At the HSE06 level, a V(Se)[0] center (site 7 of 8) in MoWNb2Se8 in No. 156 (36-atom cell, from the pure elements) (remark: doubtful: it includes the strain energy of another functional's geometry) shows a ΔEf of 2.2 eV.

At the r2SCAN-L level, a CoCr(001) slab in No. 51 (4.3 Å film) shows a N(E) within ~0.2 eV of EF of 1.562 states/eV per atom.

At the HSE06 level, a Sn(Ti) center in Ti2ZrH4 in No. 227 (1 in 16) shows a calculated E_LUMO − E_HOMO of 0.000 eV.

According to PBEsol+DMFT, a (100)-oriented film of CoIr2Ru (about 8 Å thick ({110} on the underlying tetragonal axes)) has a largest paramagnetic-state d-shell local moment at long times of 0.873 Bohr magnetons, a largest instantaneous d-shell moment m_inst of 1.685 Bohr magnetons and a quasiparticle mass enhancement of 1.470.

According to HSE06, an As(Se) center in a sheet of ScSbSeTe2 (1 in 4) (remark: doubtful) has a work function of 5.5 eV.

At the PBEsol level, Ca3BaSb2O in No. 107 shows an orientationally averaged effective hole mass (harmonic average) of 0.208 mₑ, a G_VRH of 26.15 GPa, a Hill-averaged Young's modulus of 64.72 GPa, an elastic stiffness constant C11 of 91.65 GPa, an elastic stiffness constant C12 of 30.31 GPa and an elastic stiffness constant C13 of 24.70 GPa.

According to LDA, a 2D form of Ge2PtS2Te2 in No. 12 (2 layers) has an IP of 5.7 eV.

At the r2SCAN+D4 level, a V(Cu)[0] center (site 1 of 2) in GaInCu6 in No. 187 (24-atom cell) shows a N(E) within ~0.4 eV of EF of 0.308 states/eV per atom.

At the HSE06 level, the (101) surface of Ba2LaRh in P4/nmm (8.0 Å film) (remark: doubtful: it includes the strain energy of another functional's geometry) shows a surface energy γ of 0.5 J/m2.

At the r2SCAN level, a RhNb5Ta4(101) slab in No. 123 (9.6 Å film) shows a surface energy γ of 2.7 J/m2.

According to r2SCAN, a (10-11) slab of potassium trifluorostannate(II) in No. 148 (16.0 Å film) has an electron affinity of 1.1 eV.

According to r2SCAN, an InSc2YN4(110) slab in No. 74 (11.5 Å film) has a surface energy γ of 1.1 J/m2.